In$_3$PAsSb in Imm2, No. 44, (100) face, 6.6-Å-thick slab; vdW-DF-cx (remark: doubtful: it includes the strain energy of another functional's geometry); surface energy γ 0.64 J/m²
rutile-type RuO$_2$, (001) face, 6.2-Å-thick slab; PET-OMat-S (machine-learned potential); surface energy γ 1.70 J/m²
YAgIn in I4mm, No. 107, (110) face, 12.4-Å-thick slab; PET-OMat-S (machine-learned potential); surface energy γ 0.67 J/m²
ScBN$_2$ in C2/m, No. 12, (001) face, 4.9-Å-thick slab; PBEsol (remark: doubtful: it includes the strain energy of another functional's geometry); surface energy γ 0.59 J/m²